- CsInBiH (11-20) (P3m1, trigonal), 4.8 Å film: PET-MAD-S 1.6 (machine-learned potential) surface energy 0.36 J/m²
- Nb<sub>3</sub>Pd<sub>2</sub> (I4/mmm, tetragonal), neutral missing palladium atom (v<sub>Pd</sub>), 25-atom cell: r²SCAN+D3(BJ)-ATM density of states within about 0.4 eV of the Fermi level 0.757 states/eV per atom
- Li<sub>4</sub>Zn<sub>2</sub>SiGeS<sub>8</sub> (C2, monoclinic): DFT (PBEsol) median energy of the optical transitions 6.404 eV, energy of mixing from Li2ZnSiS4 and Li2ZnGeS4 in the I-4 structure 0.531 meV/atom
- CaRh2GaGe (I4mm), Cd substituting for Ga, 1 in 5: r2SCAN meta-GGA lattice constant a 4.219 Å, lattice constant c 10.28 Å, mean distance from the doped site to its 5 nearest neighbours 2.647 Å, change in volume per atom 1.738 %
- CuIn<sub>3</sub> (P2<sub>1</sub>/m, monoclinic): r2SCAN meta-GGA volume 21.6 Å³ per atom
- HfTiMoNi (F-43m, cubic), neutral missing hafnium atom (v<sub>Hf</sub>), 32-atom cell: r2SCAN meta-GGA density of states within about 0.4 eV of the Fermi level 0.746 states/eV per atom
- ScInS<sub>3</sub> (Cmc2<sub>1</sub>, orthorhombic), free-standing 2D crystal, 1 layer: r²SCAN+D3(BJ) cleavage energy 0.32 J/m²
- PdCuSn (I4/mmm, tetragonal), neutral antisite tin on the palladium sublattice (Sn<sub>Pd</sub>), 30-atom cell: r2SCAN meta-GGA density of states within about 0.4 eV of the Fermi level 0.320 states/eV per atom